Calculated properties

[LAK] HfOs (Pm-3m), r2SCAN structure: ρ₀ × λ, isotropic constant electron mean free path = 36.1 ×10⁻¹⁶ Ω m²
[r2SCAN+rVV10] a-SiO2 with 4.1 F atoms/nm², etch step (*O)2SiF2 + HF(g) + HF(g) → (*O)SiF3 + *OH + HF(g) (HF breaking the Si-O back bond, with a second HF as the proton's relay), at the Si that starts bonded to F at 1.56, F at 1.58, O at 1.60 and O at 1.61 Å, whose 1.61 Å bond breaks, 1.45 nm² cell (remark: not checked against measurements; a lower adsorbed state, with the proton already passed, may exist; one patch of a glass that a learned potential made; one site of one small amorphous model; the surface is metastable, as it has a lower form): ΔE_ads of the co-adsorbed reactant pair (negative if favorable) = -0.88 eV
[PBEsol on HSE06 geometries] α-alumina (R-3c), pair made of an Al vacancy and a Ge dopant on an Al site, charge +1, spin 3/2, about C3 symmetry, nucleus: O with 4 Al at 1.86 to 2.04 Å, 2.28 Å from the atom with the most spin, mean of 3 alike (remark: a state with opposed spins is lower; the ground state is unsure): a_iso(¹⁷O) = -8.13 MHz, anisotropic part b of the ¹⁷O hyperfine interaction (A∥ = a_iso + 2b) = -9.22 MHz, electric quadrupole interaction constant eQV_zz/h of O-17 = 3.35 MHz, local spin population from Voronoi analysis = 0.169 electrons
[r²SCAN] 4H-silicon carbide, F dopant on a C site, in its lowest form at each charge (remark: not checked against measurements): Ω_rel for q = +3 with E_F at the valence-band maximum = 5.1 Å^3, relaxation volume of the defect with charge +3, electron chemical potential at the CBM = 6.2 Å^3, rate of change of the formation energy with equibiaxial tensile strain in (001), charge +3, Fermi level at the top of the valence band = -236 meV/%, rate of change of the formation energy with uniaxial-stress tensile strain along [100], q = +3, Fermi energy at the valence band edge, lowest value over orientations = -107 meV/%, formation energy change per unit tensile strain under [100] uniaxial stress, highest value over orientations, q = +3, E_F at the valence band maximum = -88 meV/%
[r²SCAN] beta-gallium oxide (C2/m), pair made of a Ge dopant on a Ga site and a C dopant on an O site, charge -1, on the O site with 4 Ga at 1.87 to 2.07 Å and the Ga site with 4 O at 1.84 to 1.87 Å, atom: C with 1 Ge at 1.82 Å and 3 Ga at 1.95 to 1.98 Å, part of the defect: ground-state q_Bader(C) = -1.53 e
[r2SCAN+rVV10] one tantalum atom on an unsupported 1T-phase ZrS2 monolayer with one sulfur vacancy on the upper side, where it lands from below: Ta Bader charge = 0.87 e, shortest tantalum–sulfur distance = 2.34 Å, shortest tantalum–zirconium distance = 2.94 Å
[rev-vdW-DF2] bare monoclinic WO3(001), ordered monolayer of the carboxylic acid C11H5F17O2 (R-COOH → RCOO* + H*, R = 1H,1H,2H,2H-perfluorodecyl, H* on a surface anion), 1.84 molecules per nm², 1 per cell (remark: not checked against measurements; protons moved, so the layer isn't quite the equation's product): energy change per molecule on reaction of the gas with the uncoated surface (negative if energy is released) = -1.95 eV, areal reaction energy ΔE/A (uncoated surface and gas as reference, ΔE < 0 favorable) = -3.6 eV/nm²
[rev-vdW-DF2] Al(C2H5)3 adsorbed on Al-terminated θ-CuAl2(001) precovered with 2.2 acac per nm², 1.83 nm² cell, acac: acetylacetonate (remark: this method missed its lab check on clean surfaces; the surface itself rearranges; the layer rearranges into a higher form than its reference, and a lower one may exist; the layer has a lower arrangement that the search missed; the clean surface's cell may differ in width; it binds differently on the clean surface): weakening of adsorption relative to the clean surface (positive if weaker) = 0.39 eV
[r2SCAN+rVV10//rev-vdW-DF2] conversion of adsorbed SiH2SiH2 to 2 SiH2 adsorbates on the (210) surface of TiSi (Si-terminated, axis order b < c < a) (remark: not checked against measurements): reaction energy at infinite separation of the adsorbed species = 0.46 eV
[r²SCAN] Cu substituting for Mo at the (211) twin boundary in C11b MoSi2, substituting on the most compressed Mo site, one solute atom per 0.85 nm² (remark: not checked against measurements): E_seg relative to a substitutional site in bulk MoSi2 (negative if bound) = -0.67 eV
[rev-vdW-DF2] antiparallel stack of one upper SnS2 layer and one lower GaSe layer with the AbbA BaC stacking pattern, sites lettered from the bottom, anions in capitals, strained to a common lattice (remark: not checked against measurements; sensitive to the choice of valence shells): van der Waals gap (distance between facing atomic planes) = 3.090 Å
[HSE06 ΔSCF on r2SCAN+rVV10 geometries] surface-hydroxylated m-HfO2(-111) (2.3 OH_t and 2.3 OH_br per nm²), surface O atom (bonded to 2 H and Hf; donating an H bond to O; 0.2 Å above the adsorbate-free surface's top heavy atom) beside intact adsorbed W(CO)6, coverage 0.76 per nm² (remark: its lab check passed, but had no case like this; a bond of the surface opens): O 1s XPS binding energy referred to the vacuum level of the surface before adsorption and calibrated to a single measured peak = 539.56 eV, oxygen 1s core-electron binding energy shift (ΔCEBE) from the same level in the substrate = 4.36 eV
[r2SCAN+rVV10] β-Si3N4(0001) (NH2: 6.0 nm⁻², NH: 6.0 nm⁻²), band of the bend of NH bonded to two Si (the lower in wavenumber of 2 such; 2 modes per cell) at the reacting site before the step N-H* + MoCl5 → N-MoCl4* + HCl, 1.5 nm² cell (remark: such values missed their lab check in r2SCAN+rVV10): ω_harm (lowest mode of the band) = 775 cm^-1, highest harmonic frequency in the band = 782 cm^-1
[LDA] zinc blende AlN with Ca on 12.5% of the cation sites and Hf on 12.5% of the cation sites, stress-free, one quasi-random Al36Ca6Hf6N48 cell (remark: not checked against measurements): a-axis length = 4.508 Å
[DD-RSH-CAM] zinc-blende ZnSe (F-43m), Si on Se's site (remark: a charge may not be stable): trap level E_t − E_v (+4/+3) = 0.70 eV, trap depth E_c − E_t (+4/+3) = 2.39 eV, trap level E_t − E_v (+3/+2) = 0.71 eV, trap depth E_c − E_t (+3/+2) = 2.37 eV
[optB88-vdW//r2SCAN+rVV10] Si(110), with one H on each top Si atom, reaction aniline → NHPh* + H* (by N-H scission, opening one of the surface's Si-Si bonds), 1.25 nm² cell (remark: r2SCAN+rVV10 missed its lab check on barriers): activation barrier relative to the adsorbed state = 1.55 eV, transition-state energy referenced to the reactants at infinite separation = 0.94 eV
[ωB97M-V//ωB97X-D3(BJ)] gas-phase dissociative ionization e⁻ + InMe2(dmae) → InMe(dmae)⁺ + CH3 + 2 e⁻, dmae: 2-dimethylaminoethoxo (remark: not checked against measurements): thermochemical threshold E_th(0 K) = 8.27 eV
[harmonic transition-state theory on r2SCAN+rVV10//rev-vdW-DF2] CH2* → CH* + H* on Al/Sc-terminated Al3Sc(111) (remark: the same calculation in rev-vdW-DF2 missed its lab check on barriers): log10 of the forward rate coefficient in s⁻¹ at 200 °C = 0.0, log10 of the forward rate coefficient in s⁻¹ at 300 °C = 2.3, log10 of the forward rate coefficient in s⁻¹ at 400 °C = 4.0, log₁₀(k_−1/s⁻¹), reverse step, per site with θ = 1 for each reacting adsorbate, T = 300 °C = 4.6
[r²SCAN] interstitial H in a stack of monoclinic HfO2(010) between W(110) electrodes with 5.6 more O per nm², 3.3 Å inside the electrode from interface 1, 9.4×10¹³ per cm² (remark: one site in one model; only its sign was checked against measurements): electron injection barrier shift (positive = EWF increase) = 0.00 eV
[ωB97X-D3(BJ)] gaseous ReO2F3⁻, doublet, anion of: trifluorodioxorhenium: Hirshfeld spin population on each F atom = 0.05
[LAK on r2SCAN geometries] amorphous InGaZnO4, In atom (bonded to 6 O at 2.06 to 2.34 Å), defect-free, quenched sample 4 (remark: such values missed their lab check, which had only other elements; a learned potential made the glass): quadrupole coupling constant C_Q of ¹¹⁵In = -261 MHz
[r2SCAN with semicore states] amorphous In2O3, O atom (bonded to 3 In at 2.09 to 2.23 Å), defect-free, quenched sample 1 (remark: such values missed their lab check; a learned potential made the glass): oxygen-17 quadrupolar coupling C_Q = 2.25 MHz
[optB88-vdW//rev-vdW-DF2] the reaction CHCC* → CH* + C2* on Co/Si-terminated CoSi2(110) (remark: not checked against measurements): reaction energy at infinite separation of the adsorbed species = 0.46 eV
[rev-vdW-DF2] surface reaction Ru(CH3C(O)CHC(CH2)O)_ads → Ru_ads + CH3C(O)CHC(CH2)O_ads on Ru(10-15) (remark: this method missed its lab check; no saddle, and the path may rise further): peak energy of the proposed reaction pathway with respect to the adsorbed reactant = 1.05 eV
[r2SCAN+rVV10] a shorted capacitor of wurtzite Al0.75Sc0.25N (0001) between Zr(0001) electrodes, 8 cation planes thick, ordered alloy with zigzag chains of the rarer cation, hcp Zr strained to fit the film, single domain, planes counted from the interface that the polarization points away from (remark: not checked against measurements; an interface reacted): out-of-plane polar offset Δz(cation–anion) at cation plane 7 = 0.57 Å, out-of-plane polar offset Δz(cation–anion) at cation plane 8 = 0.57 Å
[r2SCAN+rVV10] one tantalum atom on an unsupported 1T-phase HfSe2 monolayer with one selenium vacancy on the upper side (remark: this method missed its lab check): binding energy at the global-minimum site with respect to the free atom, positive if bound = 5.49 eV, energy at the most stable site relative to bulk Ta = 2.82 eV, most favorable site energy, adatom on the perfect sheet as reference = -0.69 eV
[ωB97M-V/SMD//B3LYP-D4 with no outer waters] [Ir(OH)5(H2O)]²⁻ dissolved in water, octahedral, singlet: ε_HOMO = -7.245 eV, lowest unoccupied MO energy (orbital may be spatially diffuse) = 0.900 eV, ΔG_solv (implicit solvent) = -991.7 kJ mol⁻¹, dipole moment relative to the centre of mass = 6.87 D
[r2SCAN with semicore states] amorphous In-Zn mixed oxide with a molar In-to-Zn ratio of 1:2, O atom (bonded to 2 In and 1 Zn at 1.95 to 2.13 Å), defect-free, quenched sample 1 (remark: such values missed their lab check; a learned potential made the glass): oxygen-17 quadrupolar coupling C_Q = 3.90 MHz
[r²SCAN] CsCl-type RuAl(110) / about 10 Å of melt-quenched TiN / CsCl-type RuAl(110) junction, the lowest in energy of 3 small samples, listed from the bottom up, close-packed rows parallel (remark: a learned potential made the glass): net Bader charge on the lower RuAl per unit interface area = -3.2 e/nm², net charge per unit area of the TiN from Bader analysis = 1.6 e/nm², net charge per unit area of the upper RuAl from Bader analysis = 1.6 e/nm²
[CCSD(T)//ωB97X-D3(BJ)] dissociative ionization of gas-phase ZrCl2(OH) by electron impact to give ZrCl(OH)⁺ + Cl + 2e⁻ (remark: not checked against measurements): thermochemical threshold E_th(0 K) = 12.10 eV
[RPBE ΔSCF on r2SCAN+rVV10 geometries] gaseous bis(tert-butylimido)bis(dimethylamido)tungsten (W(NtBu)2(NMe2)2), N atom (bonded to C and W; one of 2 alike), isolated molecule (remark: its lab check passed, but lacked some of these elements): nitrogen 1s ionisation energy referred to the vacuum level and calibrated against one measured line = 401.97 eV, N 1s binding energy shift relative to N bonded to 3 H in gas-phase NH3 = -3.55 eV
[PBE0-D3(BJ)] gas-phase reaction BiEt2 → BiEt + Et (remark: not checked against measurements): BDE_298 = 150.8 kJ mol⁻¹, reaction entropy at a temperature of 298 K and a pressure of 1 bar = 182 J/(mol K)